r2SCAN+rVV10 run on In3SnTe4 (space group I4/mmm, no. 139) finished: permittivity at 633 nm (ε1) = 11, permittivity at 633 nm (ε2) = 17